Crystal, Case, Functional, Result
gaseous Pt(C5Me5)2, -, PBE0-D3(BJ), shortest Pt-C distance (centre to ligand) 2.107 Å; longest Pt-C distance (centre to ligand) 2.759 Å; intrinsic atomic orbital charge on the central Pt 0.58 e; Bader charge on the central Pt 0.25 e
gaseous PtMe(cod), "name: (1,5-cyclooctadiene)(methyl)platinum", ωB97X-D3(BJ), shortest Pt-C distance (center to ligand) 2.068 Å; longest Pt-C distance (center to ligand) 2.285 Å; C-Pt-cod angle 140 degrees
gaseous Pt(MeCp), name: (methylcyclopentadienyl)platinum, ωB97X-D3(BJ), shortest Pt-C distance (center to ligand) 2.073 Å; longest Pt-C distance (center to ligand) 3.281 Å
gaseous Pt(allyl)2, name: bis(allyl)platinum, ωB97X-D3(BJ), shortest Pt-C distance (center to ligand) 2.114 Å; longest Pt-C distance (center to ligand) 2.156 Å; allyl-Pt-allyl angle 178 degrees
gaseous Pt(CH3)2(CO)2, -, PBE0-D3(BJ), shortest Pt-C distance (centre to ligand) 1.916 Å; longest Pt-C distance (centre to ligand) 2.083 Å; intrinsic atomic orbital charge on the central Pt 0.74 e; Bader charge on the central Pt 0.50 e
gaseous Pt(CO)3(NH3)⁺, "doublet, cation of: amminetricarbonylplatinum", ωB97X-D3(BJ), shortest Pt-C distance (center to ligand) 1.964 Å; longest Pt-C distance (center to ligand) 2.007 Å; Pt-N distance 2.248 Å; smallest C-Pt-C angle 95 degrees; largest C-Pt-C angle 153 degrees; smallest C-Pt-N angle 91 degrees
gaseous Pt(CH3)3Cp, -, PBE0-D3(BJ), shortest Pt-C distance (centre to ligand) 2.048 Å; longest Pt-C distance (centre to ligand) 2.32 Å; intrinsic atomic orbital charge on the central Pt 1.02 e; Bader charge on the central Pt 0.53 e